- an O vacancy near the interface of SiO2 on 4H-SiC(1-100), 2.6 Å into the amorphous SiO2 from interface 2, at a site bonded to 2 Si: HISS (remark: one site in one model; a metastable level in HSE06; the same calculation in HSE06 missed its lab check) transition level above valence band of 4H-SiC (+2/+1) 0.86 eV, transition level above valence band of 4H-SiC (+1/0) 0.11 eV
- C DB backed by three Si atoms near the 4H-SiC(0001)/Al$_2$O$_3$ interface, 4H-SiC(000$\bar{1}$) C-face/Al$_2$O$_3$, interface no. 2, 1.1 Å on the semiconductor side: HSE06 hybrid DFT (remark: one site in one model; one charge is only metastable; this method failed its lab check) transition level above valence band of 4H-SiC (+1/0) -0.11 eV, transition level below conduction band of 4H-SiC (+1/0) 3.25 eV, transition level above valence band of amorphous Al2O3 (+1/0) 2.36 eV, transition level below conduction band of amorphous Al2O3 (+1/0) 3.08 eV